We ran MACE-MPA-0 (machine-learned potential) on AuBa₂O₂Cl in R-3m, No. 166 and found that its minimum optical phonon frequency ω_min at the Γ point (imaginary modes negative) is 37.96 cm⁻¹. We ran DFT (PBEsol) on Al₃As₂P in P3m1, No. 156 and found that its directionally averaged hole effective mass (harmonic mean) is 0.275 m_e, its G_H is 41.82 GPa, its Young's modulus E in the Hill approximation is 106.1 GPa, its c11 is 140.6 GPa and its c12 is 48.99 GPa. When Au₂RaCl₆ in Immm, No. 71 is calculated with HSEsol, the atomic volume is 28 A^3/atom. We ran DFT-LDA on Cd₂MgBe₃Se₆ in C2, No. 5 and found that its atomic volume is 21 A^3/atom. When AgCu2Ga in P4/mmm is calculated with DFT (PBEsol), the formation energy per atom is 0.0 eV per atom. When Au₂LiNaF₈ in C2/m, No. 12 (+3.6% biaxial strain in the (001) plane) is calculated with WC, the minimum optical phonon frequency ω_min at the Γ point (imaginary modes negative) is -76.38 cm⁻¹. When GaAlNb₃Ta₅Ge₂ in P1, No. 1 is calculated with r2SCAN meta-GGA, the atomic volume is 17 A^3/atom. When BaRhAg2 in R-3m is calculated with DFT (PBEsol), the electronic DOS in a window of about ±0.2 eV centered on the Fermi energy is 0.524 states/eV per atom, the average band velocity magnitude at E_F is 4.843 10⁵ m/s, the G_H is 21.49 GPa, the Young's modulus E in the Hill approximation is 57.26 GPa, the c11 is 140.6 GPa and the c12 is 54.51 GPa. We ran rVV10 on AlInBeSe₄ in I-4, No. 82 (remark: doubtful: it includes the strain energy of another functional's geometry) and found that its formation energy per atom is -0.7 eV per atom. We ran r2SCAN meta-GGA on MgZn3S2Se2 in R3m (-0.5% uniaxial strain along [0001]) and found that its average transverse strain is 0.128 %. When Pt₉TiHf₂ in P-3m1, No. 164 (-2.25% biaxial strain in the (0001) plane) is calculated with MS-B86bl, the electronic DOS in a window of about ±0.4 eV centered on the Fermi energy is 0.367 states/eV per atom, the energy relative to the unstrained structure is 27.28 meV per atom and the mean biaxial stress (tension positive) is -13.30 GPa. We ran MACE-MPA-0 (machine-learned potential) on CuScSeTe in R-3m, No. 166 and found that its c44 is 8.20 GPa, its Poisson's ratio ν_H in the Hill approximation is 0.280, its polycrystalline longitudinal sound velocity is 3.048 km/s, its polycrystalline shear wave velocity is 1.686 km/s and its Debye temperature Θ_D from the average sound velocity is 191.3 K.